DFT results

Z phase (NbCrN), substitutional Sn impurity at the Cr site, 1 in 8 | r²SCAN | lattice constant a 3.031 Å | lattice constant c 7.474 Å | mean distance from the doped site to its nearest neighbour 2.399 Å | change in volume per atom 3.054 %
In4Ga3P3Sb4 (P1), substitutional Al impurity at the In site (site 2 of 4), 1 in 8 | GGA-PBEsol | substitution energy -0.2 eV
Ta3V2C5, (100) film, about 9 Å thick ({211} on the underlying cubic axes), with W for the outermost Ta | GGA-PBEsol | density of states within about 0.2 eV of the Fermi level 0.441 states/eV per atom
PtPdAgGa (P4mm), substitutional Zn impurity at the Pt site, 10% Zn | MS1 | density of states within about 0.4 eV of the Fermi level 0.296 states/eV per atom
EuCd2Sb2(0001) surface (P-3m1), 14.9 Å film | r²SCAN | net magnetic moment 1.4 μB/atom
double perovskite Ca2FeSbO6 | r²SCAN (remark: not the ground state) | lattice constant a 5.424 Å | lattice constant b 5.559 Å | lattice constant c 9.431 Å
In6HgTe4(110) surface (P-1), 4.0 Å film | GGA-PBEsol | ionization energy 4.6 eV
Tl2ReBr6 (C2/m) | vdW-DF2 (remark: not the ground state) | net magnetic moment 0.3 μB/atom
La2ZnAg7 (Amm2) | r²SCAN | volume 22 Å³/atom
CsCl-type RuSi | DFT-LDA | density of states within about 0.4 eV of the Fermi level 0.162 states/eV per atom
NiPd5Si3 (Amm2) | DFT-LDA | density of states within about 0.4 eV of the Fermi level 0.256 states/eV per atom
Fe3Co5 (P4mm), substitutional Ru impurity at the Co site (site 1 of 5), 1 in 20 | MACE-MPA-0 (machine-learned potential) | substitution energy 0.7 eV